{"formula": "Ca4N2S", "sg": "Cmcm, no. 63", "case": "electrons in the conduction band", "xc": "HSE06 + SOC", "Seebeck coefficient at 300 K (doping 1e+18 per cm³) [μV/K]": -376, "Seebeck coefficient at 300 K (doping 1e+19 per cm³) [μV/K]": -189, "Seebeck coefficient at 300 K (doping 1e+20 per cm³) [μV/K]": -60, "Seebeck coefficient at 300 K (doping 1e+21 per cm³) [μV/K]": -31}
{"formula": "Na2Se2 (sodium diselenide)", "sg": "P63/mmc, no. 194", "case": "holes in the valence band", "xc": "HSE06 + SOC", "Seebeck coefficient at 300 K (doping 1e+18 per cm³) [μV/K]": 476, "Seebeck coefficient at 300 K (doping 1e+19 per cm³) [μV/K]": 286, "Seebeck coefficient at 300 K (doping 1e+20 per cm³) [μV/K]": 149, "Seebeck coefficient at 300 K (doping 1e+21 per cm³) [μV/K]": 87}
{"formula": "zircon-type scandium phosphate", "case": "holes in the valence band", "xc": "r2SCAN + SOC", "Seebeck coefficient at 300 K (doping 1e+18 per cm³) [μV/K]": 647, "Seebeck coefficient at 300 K (doping 1e+19 per cm³) [μV/K]": 449, "Seebeck coefficient at 300 K (doping 1e+20 per cm³) [μV/K]": 254, "Seebeck coefficient at 300 K (doping 1e+21 per cm³) [μV/K]": 93}
{"formula": "YVO4 (yttrium orthovanadate)", "sg": "I41/amd, no. 141", "case": "electrons in the conduction band", "xc": "HSE06 + SOC", "Seebeck coefficient at 300 K (doping 1e+18 per cm³) [μV/K]": -510, "Seebeck coefficient at 300 K (doping 1e+19 per cm³) [μV/K]": -314, "Seebeck coefficient at 300 K (doping 1e+20 per cm³) [μV/K]": -136, "Seebeck coefficient at 300 K (doping 1e+21 per cm³) [μV/K]": -36}
{"formula": "Bi3InS6", "sg": "Cmc21", "case": "electrons", "xc": "r2SCAN + SOC", "remark": "The undoped crystal's own electrons and holes change the coefficient by 10 μV/K or more up to 10¹⁸ per cm³ at 900 K, and the second set's often at heavier doping and lower temperature too. Those values hang on the gap, and on giving electrons and holes the same relaxation time. r2SCAN usually makes a gap too narrow. HSE06 gives these bands a gap of 1.46 eV", "Seebeck coefficient at 300 K (doping 1e+18 per cm³) [μV/K]": -560, "Seebeck coefficient at 300 K (doping 1e+19 per cm³) [μV/K]": -364, "Seebeck coefficient at 300 K (doping 1e+20 per cm³) [μV/K]": -182, "Seebeck coefficient at 300 K (doping 1e+21 per cm³) [μV/K]": -50}
{"formula": "HgGa2Se2", "sg": "R-3m", "case": "holes", "xc": "HSE06 + SOC", "Seebeck coefficient at 300 K (doping 1e+18 per cm³) [μV/K]": 468, "Seebeck coefficient at 300 K (doping 1e+19 per cm³) [μV/K]": 273, "Seebeck coefficient at 300 K (doping 1e+20 per cm³) [μV/K]": 105, "Seebeck coefficient at 300 K (doping 1e+21 per cm³) [μV/K]": 50}
{"formula": "SnCaBa2S4", "sg": "P2/m, no. 10", "case": "holes in the valence band", "xc": "r2SCAN + SOC", "Seebeck coefficient at 300 K (doping 1e+18 per cm³) [μV/K]": 492, "Seebeck coefficient at 300 K (doping 1e+19 per cm³) [μV/K]": 303, "Seebeck coefficient at 300 K (doping 1e+20 per cm³) [μV/K]": 165, "Seebeck coefficient at 300 K (doping 1e+21 per cm³) [μV/K]": 85}
{"formula": "UO2(SeO3) (uranyl selenite)", "sg": "P21/m, no. 11", "case": "electrons in the conduction band", "xc": "r2SCAN + SOC", "remark": "The electrons are so heavy that they may hop rather than move in bands, which the calculation assumes", "Seebeck coefficient at 300 K (doping 1e+18 per cm³) [μV/K]": -817, "Seebeck coefficient at 300 K (doping 1e+19 per cm³) [μV/K]": -618, "Seebeck coefficient at 300 K (doping 1e+20 per cm³) [μV/K]": -420, "Seebeck coefficient at 300 K (doping 1e+21 per cm³) [μV/K]": -220}
{"formula": "VCu3TeS3", "sg": "R3m, no. 160", "case": "holes in the valence band", "xc": "r2SCAN + SOC", "remark": "The undoped crystal's own electrons and holes change the coefficient by 10 μV/K or more up to 10¹⁸ per cm³ at 900 K, and the second set's often at heavier doping and lower temperature too. Those values hang on the gap, and on giving electrons and holes the same relaxation time. r2SCAN usually makes a gap too narrow. HSE06 gives these bands a gap of 1.56 eV", "Seebeck coefficient at 300 K (doping 1e+18 per cm³) [μV/K]": 436, "Seebeck coefficient at 300 K (doping 1e+19 per cm³) [μV/K]": 245, "Seebeck coefficient at 300 K (doping 1e+20 per cm³) [μV/K]": 108, "Seebeck coefficient at 300 K (doping 1e+21 per cm³) [μV/K]": 58}
{"formula": "CsAuNH3", "sg": "C2/c, no. 15", "case": "electrons in the conduction band", "xc": "HSE06 + SOC", "Seebeck coefficient at 300 K (doping 1e+18 per cm³) [μV/K]": -524, "Seebeck coefficient at 300 K (doping 1e+19 per cm³) [μV/K]": -330, "Seebeck coefficient at 300 K (doping 1e+20 per cm³) [μV/K]": -158, "Seebeck coefficient at 300 K (doping 1e+21 per cm³) [μV/K]": -30}
{"formula": "AlBaGeF", "sg": "P4/nmm, no. 129", "case": "electrons in the conduction band", "xc": "HSE06 + SOC", "Seebeck coefficient at 300 K (doping 1e+18 per cm³) [μV/K]": 16, "Seebeck coefficient at 300 K (doping 1e+19 per cm³) [μV/K]": 15, "Seebeck coefficient at 300 K (doping 1e+20 per cm³) [μV/K]": 3, "Seebeck coefficient at 300 K (doping 1e+21 per cm³) [μV/K]": -14}
{"formula": "AlBa2SbO6", "sg": "Fm-3m, no. 225", "case": "electrons in the conduction band", "xc": "HSE06 + SOC", "Seebeck coefficient at 300 K (doping 1e+18 per cm³) [μV/K]": -328, "Seebeck coefficient at 300 K (doping 1e+19 per cm³) [μV/K]": -148, "Seebeck coefficient at 300 K (doping 1e+20 per cm³) [μV/K]": -40}
{"formula": "Ta2Pt3S8", "sg": "Pbam", "case": "electrons", "xc": "HSE06 + SOC", "Seebeck coefficient at 300 K (doping 1e+18 per cm³) [μV/K]": -530, "Seebeck coefficient at 300 K (doping 1e+19 per cm³) [μV/K]": -336, "Seebeck coefficient at 300 K (doping 1e+20 per cm³) [μV/K]": -164, "Seebeck coefficient at 300 K (doping 1e+21 per cm³) [μV/K]": -21}
{"formula": "NbO2", "sg": "P21/c", "case": "holes", "xc": "HSE06 + SOC", "Seebeck coefficient at 300 K (doping 1e+18 per cm³) [μV/K]": 635, "Seebeck coefficient at 300 K (doping 1e+19 per cm³) [μV/K]": 437, "Seebeck coefficient at 300 K (doping 1e+20 per cm³) [μV/K]": 246, "Seebeck coefficient at 300 K (doping 1e+21 per cm³) [μV/K]": 96}
{"formula": "CdSnSbAs", "sg": "I212121", "case": "holes", "xc": "HSE06 + SOC", "Seebeck coefficient at 300 K (doping 1e+18 per cm³) [μV/K]": 18, "Seebeck coefficient at 300 K (doping 1e+19 per cm³) [μV/K]": 194, "Seebeck coefficient at 300 K (doping 1e+20 per cm³) [μV/K]": 78, "Seebeck coefficient at 300 K (doping 1e+21 per cm³) [μV/K]": 29}
{"formula": "wadeite-type TiRb2Si3O9", "case": "electrons in the conduction band", "xc": "r2SCAN + SOC", "remark": "The electrons are so heavy that they may hop rather than move in bands, which the calculation assumes", "Seebeck coefficient at 300 K (doping 1e+18 per cm³) [μV/K]": -815, "Seebeck coefficient at 300 K (doping 1e+19 per cm³) [μV/K]": -616, "Seebeck coefficient at 300 K (doping 1e+20 per cm³) [μV/K]": -418, "Seebeck coefficient at 300 K (doping 1e+21 per cm³) [μV/K]": -221}